Calculated properties

At the r²SCAN level, the (211) surface of Sc₃Ir₄In [Im3̄m, #229] shows a WF of 4.0 eV. According to r²SCAN, the (101) surface of NbCuGa₂ [P4/mmm, #123] has a WF of 4.3 eV. At the r²SCAN level, the (301) surface of ZrCr2 [I41/amd] shows a WF of 3.6 eV. At the GGA-PBEsol level, the (210) surface of ScIr₂Al [Fm3̄m, #225] shows a WF of 4.0 eV.